{"formula": "rhombohedral gallium aluminum nitride (GaAl5N6)", "sg": "R3", "case": "neutral H interstitial (H(i)), supercell of 48 atoms", "xc": "PBE", "maximum host-atom displacement [Å]": 0.507}
{"formula": "tetragonal Sr2CaAsBr3", "sg": "P4/mmm", "xc": "r2SCAN", "hole effective mass (harmonic mean over directions) [m₀]": 0.398, "GH [GPa]": 21.97, "aggregate Young's modulus Y (VRH) [GPa]": 54.23, "energy of mixing ΔE_mix (reference states: Ca3AsBr3 and Sr3AsBr3, both in space group Pm-3m) [meV/atom]": 16.66, "Poisson's ratio (Voigt–Reuss–Hill average)": 0.234, "vL (polycrystal) [km/s]": 4.099}
{"formula": "rhombohedral Ga2SeS", "sg": "R3m", "case": "two-dimensional structure, 1-layer-thick film", "xc": "HSE06@PBE", "calculated band gap Eg [eV]": 3.1}
{"formula": "HfTi7Si8", "sg": "Fmmm", "case": "neutral Si vacancy (site 2 of 2), 32-atom cell, from the pure elements", "xc": "SCAN", "remark": "doubtful: it includes the strain energy of another functional's geometry", "ΔEf [eV]": 1.9}
{"formula": "orthorhombic Sn3GeO8", "sg": "Immm", "case": "neutral vacant Sn site (VSn) (site 1 of 2), 24-atom supercell, elemental reference states", "xc": "PBEsol", "ΔEf [eV]": 12.0}
{"formula": "trigonal Hg3Zn3STe5", "sg": "P3m1", "xc": "PBEsol", "elastic tensor component C33 [GPa]": 90.53, "elastic tensor component C44 [GPa]": 14.77, "Poisson's ratio (Voigt–Reuss–Hill average)": 0.338}
{"formula": "1T-PtSe2", "sg": "P-3m1", "case": "sheet, 1 layer", "xc": "rVV10", "conduction band minimum below the vacuum level [eV]": 4.6}
{"formula": "rhombohedral Sb2STe2", "sg": "R3m", "case": "substitutional Se impurity at the S site (SeS), 1 in every 7 substituted", "xc": "LDA", "remark": "doubtful: it includes the strain energy of another functional's geometry", "substitution energy E_sub [eV]": 0.1}
{"formula": "orthorhombic Nb2Co2NiPtSi4", "sg": "C222", "xc": "PBEsol", "net magnetization [μ_B/atom]": 0.1}
{"formula": "rhombohedral WS2", "case": "two-dimensional structure, 2 layers thick", "xc": "rev-vdW-DF2", "remark": "doubtful", "conduction band minimum below the vacuum level [eV]": 4.0}
{"formula": "rhombohedral intermetallic CuFe", "sg": "R-3m", "case": "(11-20) surface, 6.2-Å-thick slab", "xc": "CHGNet 0.3.0 (machine-learned potential)", "E_surf [J/m2]": 1.5}
{"formula": "ZrOSe", "sg": "P213", "case": "(001) surface, 5.8 Å film", "xc": "r2SCAN", "IP [eV]": 5.5}